MnSbO2I (space group No. 11), constrained to the CdSbO2I lattice by r2SCAN0 => largest local magnetic moment (spin contribution) 4.621 μ_B
Pt2Ge (space group I4/mmm), on the lattice of Pt2Si by rev-vdW-DF2 => average DOS within approximately ±0.2 eV of the Fermi level 0.253 states/eV per atom, mean magnitude of the group velocity on the Fermi surface 10.42 10⁵ m/s
RhRuMgSi (space group No. 216) by SevenNet-0 (machine-learned potential) => atomic volume 13.5 Å³/atom
Sc2SbBi (space group No. 194), under an applied pressure of 1.5 GPa by PBEsol => min. optical phonon freq. at Γ (imag. as negative) 59.97 cm⁻¹
MgIn2S4 (space group P-42m) by MS2 (remark: doubtful) => direction-averaged hole mass mh (harmonic mean) 0.640 m0
RuSc4 (space group No. 87) by optPBE-vdW => formation energy per atom -0.30 eV/atom
3R-CuLaO2, +1% axial strain in the [11-20] direction by PBEsol => min. optical phonon freq. at Γ (imag. as negative) 112.3 cm⁻¹
Ga7N3SbAs3 (space group No. 146) by r2SCAN => atomic volume 17.6 Å³/atom
ZnHg3SeSTe2 (space group No. 38) by OFR2 => mixing enthalpy with respect to Amm2 Hg3ZnSe2Te2 and Amm2 Hg3ZnS2Te2 -3.472 meV/atom
Ga3Y6Ca2Si (space group No. 107) by HSE12+SOC => atomic volume 27.7 Å³/atom
CaLaAgSeTe2 (space group Cmcm) by LDA (remark: doubtful: it includes the strain energy of another functional's geometry) => formation energy per atom -1.28 eV/atom
GaPd (space group No. 221) by optB88-vdW (remark: without LO-TO splitting) => ω_max(Γ) 140 cm⁻¹
TaW2MoAs4 (space group Pmm2), on the lattice of TaW2MoP4 by HISS => calculated Eg 0.00 eV
Al2GaZr (space group No. 139), under an applied pressure of 20 GPa by HSE06 => min. optical phonon freq. at Γ (imag. as negative) 104.2 cm⁻¹
TaFeAuAl (space group F-43m) by HSE06 (remark: not the ground state) => atomic volume 15.7 Å³/atom
Al2GaScN4 (space group No. 25), (001) in-plane biaxial strain of +4.5% by DSH => calculated minimum direct band gap 4.482 eV
Bi2La3S (space group No. 71) by HSE06 => formation energy per atom -1.59 eV/atom
Ni7Pt (space group No. 225) by r2SCAN => a-axis lattice constant 7.118 angstrom, ρ_calc 11.16 g/cm³, average nearest-neighbor distance ⟨dNN⟩ 2.517 angstrom
CaIr2SiGe (space group I4mm), -1% biaxial strain in the (100) plane by MS1 => atomic volume 16.9 Å³/atom
Ti2N (space group No. 164), +1.2% shear deformation between [11-20] and [1-100] by HSE03 => min. optical phonon freq. at Γ (imag. as negative) 203.8 cm⁻¹
NiPtMo2 (space group No. 47) by vdW-DF => atomic volume 14.9 Å³/atom
VCo2Si3 (space group No. 115) by HSE06 => formation energy per atom -0.33 eV/atom
SnGe2C2 (space group No. 44) by LDA => average DOS within approximately ±0.2 eV of the Fermi level 0.218 states/eV per atom
Te (space group No. 221), under an applied pressure of 3 GPa by PBEsol (remark: doubtful) => electron-phonon resistivity at 300 K 9.4 μΩ cm